Calculated properties

Within one-shot HSE06 on r2SCAN+rVV10 orbitals and geometries, a free-standing (-111) slab of monoclinic (P21/c) HfO2 with 6 cation layers (bare, doped with 1 Al for Hf and 1 F for O per 44 Å² cell, dopants in the second cation layer) (remark: not checked against measurements) is found to have a solution energy (taking up corundum and HF and giving off monoclinic HfO2 and H2O) of 0.266 eV per Al.